First-principles data

## monoclinic Lu$_{2}$OS$_{2}$ (P2$_{1}$/c, monoclinic), at a pressure of 5 GPa
DFT (r2SCAN) results
maximum distance from Lu to its first-shell neighbors: 2.218 Å
volume strain ε$_{V}$: -4.422 %